First-principles data

harmonic transition-state theory on rev-vdW-DF2 predicts that the reaction Ru(hfac)2(CO)2* + O* → Ru(CF3C(O)CC(CF3)O)(hfac)(CO)2* + OH* on Ru(0001) (hfac: hexafluoroacetylacetonate) (remark: this method missed its lab check on barriers) has a log10 k_fwd (s⁻¹ per site, unit coverages) at 200 °C of -9.4, a log10 k_fwd (s⁻¹ per site, unit coverages) at 300 °C of -5.3, a log10 k_fwd (s⁻¹ per site, unit coverages) at 400 °C of -2.4 and a log10 of the reverse reaction rate per site in s⁻¹ at unit coverages and 300 °C of -10.1. harmonic transition-state theory on optB88-vdW//rev-vdW-DF2 predicts that the surface step CH2CH(CH2)O* + O* → CH2CH(CH)O* + OH* on the (321) face of molybdenum (remark: the same calculation in rev-vdW-DF2 missed its lab check on barriers) has a log10 k_fwd (s⁻¹ per site, unit coverages) at 200 °C of -5.6, a log10 k_fwd (s⁻¹ per site, unit coverages) at 300 °C of -2.4, a log10 k_fwd (s⁻¹ per site, unit coverages) at 400 °C of -0.1 and a log10 of the reverse reaction rate per site in s⁻¹ at unit coverages and 300 °C of 2.7. harmonic transition-state theory on rev-vdW-DF2 predicts that the F-transfer step from adsorbed IrF2 to the Ir(111) surface, IrF2* → IrF* + F* (remark: this method missed its lab check on barriers) has a log10 of the forward rate coefficient in s⁻¹ at 200 °C of 10.7, a log10 of the forward rate coefficient in s⁻¹ at 300 °C of 10.9, a log10 of the forward rate coefficient in s⁻¹ at 400 °C of 11.1 and a log10 of the reverse reaction rate per site in s⁻¹ at unit coverages and 300 °C of 8.3. harmonic transition-state theory on RPBE//rev-vdW-DF2 gives Rh(CH2CHCH2)2* → Rh(CH2CHCH2)* + CH2CHCH2* on Rh(211) a log10 of the forward rate coefficient in s⁻¹ at 200 °C of 13.0, a log10 of the forward rate coefficient in s⁻¹ at 300 °C of 13.1, a log10 of the forward rate coefficient in s⁻¹ at 400 °C of 13.1 and a log10 of the reverse reaction rate per site in s⁻¹ at unit coverages and 300 °C of 5.9.